[r²SCAN+rVV10] Cu1 La2 Ni1 (Amm2): mean atomic volume = 23.6 Å3/atom
[PBEsol+DMFT] Au1 Cr1 Te4 (P2/m) (remark: not the ground state): largest local d moment surviving at long times in the paramagnet = 3.447 Bohr magnetons, largest instantaneous d-shell moment m_inst = 3.651 Bohr magnetons
[PET-MAD-S 1.6 (machine-learned potential)] ordered Zn0.25Hg0.75Se (Amm2): E_form = -0.35 eV/atom
[DFT (PBEsol)] Bi4 La4 Ni3 Pt1 (P-43m): calculated band gap = 0.22 eV